Simulation summary

rhombohedral Bi(11-20) slab, 13.7-Å-thick slab by GGA-PBE -> mean NN distance 3.058 Å, film thickness measured between the outermost atomic centers 11.28 Å, separation of the closest pair of atoms 3.048 Å
Pr [Fm-3m] by GGA-PBEsol -> lattice parameter a 4.494 Å, ρ 10.31 g cm⁻³, mean NN distance 3.178 Å, separation of the closest pair of atoms 3.178 Å [measured: Pr (hexagonal, P63/mmc): density 6.7 g/cm³ (273 K)]
ScAlN2, (110) film, about 8 Å thick ({100} on the underlying cubic axes), with Lu for the outermost Sc by DFT-LDA -> electron affinity (EA) 2.03 eV
rocksalt LuBi(001) slab [Fm-3m], 9.3-Å-thick slab by PET-OMAD-S (machine-learned potential) -> E_surf 0.35 J/m²
BaSrZrTiO6 [Pmm2] by GGA-PBEsol -> mean atomic volume 13.5 Å³ per atom
GeSi5N8 [I-4], boron substituting for silicon (B_Si) (site 2 of 2), 1 out of 20 by GGA-PBE -> calculated widest DOS gap near the Fermi level E_F 3.546 eV, calculated energy gap between occupied and unoccupied states 0.000 eV
Pb2Si4C5Ge [Cm] by PET-OMat-S (machine-learned potential) -> Hill-averaged shear modulus G_H 87.78 GPa, polycrystalline Young's modulus (Hill) 214.8 GPa, highest phonon frequency at q = 0 for the cell used in the calculation 796.2 cm⁻¹, Poisson's ratio ν_H in the Hill approximation 0.224, polycrystalline longitudinal sound velocity 6.235 km s⁻¹, transverse elastic wave velocity in the polycrystal 3.720 km s⁻¹
Sc2YN3 [P-3m1] by GGA-PBEsol -> lattice parameter a 3.256 Å, c-axis lattice parameter 7.974 Å
NbWO4(100) slab [I-4m2], 4.0-Å-thick slab by GGA-PBE -> electron work function 3.93 eV
WMoGeSi3 [P4mm] by GGA-PBE -> lattice parameter a 3.253 Å, c-axis lattice parameter 7.986 Å, ρ 8.581 g cm⁻³, mean NN distance 2.617 Å, separation of the closest pair of atoms 2.598 Å
TiSiC2 [P3m1], phosphorus substituting for carbon (P_C) (site 6 of 6), 1 out of 18 by GGA-PBEsol -> lattice parameter a 3.192 Å, c-axis lattice parameter 16.14 Å, average bond length at the dopant site (4 nearest neighbors) 2.318 Å, per-atom volume change ΔV/V_0 2.532 %
InGaAsSb(11-20) slab [P3m1], 6.6-Å-thick slab by GGA-PBE -> electron affinity (EA) 4.45 eV
YAgF4 [R-3m], Pb substituting for Y, 1 in 4 by DFT-LDA (remark: doubtful: the moment doesn't fit the electron count, so bands are partly filled on this k-mesh) -> total spin moment per cell 0.709 Bohr magnetons, highest spin magnetic moment among all atomic sites 0.174 Bohr magnetons
Pd6Bi3SbSe4 [Cm] by PET-OMAD-S (machine-learned potential) -> bulk modulus B_0 69 GPa
Sb2SeTe2, ultrathin sheet by GGA-PBEsol -> calculated band-gap energy 0.80 eV
HgZn3S4 [P3m1], neutral S vacancy (site 6 of 8), 48-atom cell by HSE06@PBE -> calculated widest DOS gap near the Fermi level E_F 1.862 eV, calculated energy gap between occupied and unoccupied states 1.862 eV